Calculated properties

sX-LDA gives a (0 0 1)-oriented surface of PtPS in P2<sub>1</sub>3 (film thickness 5.8 Å) (remark: doubtful: this k-mesh is coarse for a metal) a work function of 5.3 eV.
HSE06 hybrid DFT gives a (1 0 0)-oriented surface of YTiNbIr<sub>2</sub> in I-4m2 (film thickness 4.3 Å) a work function of 3.9 eV.
r2SCAN+rVV10 gives a (11-20)-oriented surface of MoRu<sub>4</sub>Co in P-6m2 (film thickness 8.1 Å) a work function of 4.3 eV.
HSE06 hybrid DFT predicts that the (001) surface of ScGe3 in Cmcm (5.7 Å film) has a work function of 4.3 eV.
r2SCAN meta-GGA gives a (1 0 0)-oriented surface of Zr<sub>2</sub>IrPtSi<sub>2</sub> in Pmn2<sub>1</sub> (film thickness 5.8 Å) a work function of 4.4 eV.
HSEsol gives a (1 1 1)-oriented surface of Cu3Au-type PtNi<sub>3</sub> (film thickness 6.2 Å) a work function of 4.6 eV.
DFT (PBEsol) predicts that a (001)-oriented film of Pd<sub>2</sub>Te (~12 Å thick, outermost Pd replaced by Ag) has a work function of 4.0 eV.
HSE06 hybrid DFT gives a (0 0 1)-oriented surface of ScZrBi in P4/nmm (film thickness 7.9 Å) a work function of 2.7 eV.
r2SCAN meta-GGA gives the (11-20) surface of SrNiCu2 in R-3m (4.1 Å film) a work function of 3.7 eV.
rev-vdW-DF2 gives a (11-20)-oriented surface of Pd<sub>3</sub>AuSn<sub>6</sub> in R-3m (film thickness 8.8 Å) a work function of 4.6 eV.
HSE06 hybrid DFT predicts that the (101) surface of Co3PdNi2 in P4/mmm (4.9 Å film) (remark: doubtful) has a work function of 4.3 eV.
DFT (PBEsol) gives the (110) surface of Ru3Ir2NiAl2 in P4/mmm (3.9 Å film) a work function of 5.0 eV.